P-4m2 InAlP2 with 6.8×10²⁰ C atoms/cm³ occupying 6.25% of the Al positions, ordered (non-random) alloy, ordered array of neutral dopants, undoped-host r2SCAN cell, site point group Cs, SOC off by LAK on r2SCAN geometries (remark: not checked against measurements; another form is close in energy, and other methods may prefer it) → shift on doping of the fourth-lowest level into which the conduction band edge splits (minority spin) 0.132 eV, spectral weight of the fourth-lowest level into which the conduction band edge splits (minority spin) 29 %, shift on doping of the fifth-lowest level into which the conduction band edge splits (minority spin) 0.335 eV, spectral weight of the fifth-lowest level into which the conduction band edge splits (minority spin) 8 %